With rev-vdW-DF2, we obtain for the band of the Si-O stretch of OH bonded to Si (the higher in wavenumber of 2 such; one mode per cell) on β-Si₃N₄(0001) with 6.0 OH/nm² and 6.0 NH/nm² (cell covering 1.5 square nanometres) (remark: such values missed their lab check in r2SCAN+rVV10) a harmonic wavenumber of 918 cm-1.